α-cristobalite SiO₂(101) slab bearing 4.9 single silanols (≡Si-OH) per square nanometer of surface, band of the antisymmetric Hf-N stretch of N bonded to two C and Hf (mixed with the rock of CH3 bonded to N; symmetric N-C stretch of CH3 bonded to N; one mode per cell) at the reacting site after the step O-H* + HfCp(NMe2)3 → O-Hf(NMe2)3* + CpH, 1.6 nm² per periodic cell by r2SCAN+rVV10 (remark: not checked against measurements; the product may have lower forms) => per-cell infrared absorption intensity for light polarized normal to the surface 0.8 km/mol
hydroxylated (0001) surface of α-Al₂O₃ at a bridging OH coverage of 15.3 nm⁻², band of the bend of OH bonded to two Al (the 2nd highest in wavenumber of 3 such; one mode per cell) at the reacting site before the step Ru(dmbd)(CO)3 → Ru(dmbd)(CO)2* + CO (dmbd = 2,3-dimethylbutadiene), 1.4 nm² per periodic cell by r2SCAN+rVV10 (remark: not checked against measurements; less sure, as it couples to atoms that were held) => per-cell infrared absorption intensity for light polarized normal to the surface 0.0 km/mol
bare p(2x2) Si(100) slab with buckled Si–Si dimers, band of the C-C stretch of CH bonded to two C and Hf (mixed with the bend of CH bonded to two C and Hf; the higher in wavenumber of 2 such; 2 modes per cell) at the reacting site after the step HfCp(NMe2)3 → Hf(C5H5)(NMe2)2* + NMe2*, 1.2 nm² per periodic cell by PBEsol (remark: not checked against measurements; the product may have lower forms) => per-cell infrared absorption intensity for light polarized normal to the surface 0.5 km/mol
amorphous Si₃N₄ surface carrying 4.3 × 10¹⁴ NH₂/cm² and 4.3 × 10¹⁴ NH/cm², band of the Si-N stretch of NH bonded to two Si (mixed with the Si-N stretch of NH2 bonded to Si; one mode per cell) at the reacting site after the step N-H* + Hf(NMe2)4 → N-Hf(NMe2)3* + HNMe2, 1.2 nm² per periodic cell by PBEsol (remark: not checked against measurements; one small patch, and a learned potential made the glass; the product may have lower forms) => per-cell infrared absorption intensity for light polarized normal to the surface 0.5 km/mol